DFT results

formula, functional, remark, result
a-Sc0.8Si0.2O1.6/GaN heterojunction, dielectric-dependent PBE0, a learned potential made the glass, calculated insulator gap 6.486 eV
tetragonal ZrO2(100) grown on BeAl2O4(101), r²SCAN+rVV10 with HSE06 band edges, -, valence offset (film less substrate) 0.59 eV; conduction offset (film less substrate) -2.13 eV